Computed values

| Compound | Method | Remark | Permeation barrier across the sheet, referenced to the lowest-energy site [eV] |
|---|---|---|---|
| V single atom on pristine GaSe monolayer, free-standing | r2SCAN+rVV10 | not checked against measurements; the highest hop lies on one face, not in the crossing | 1.55 |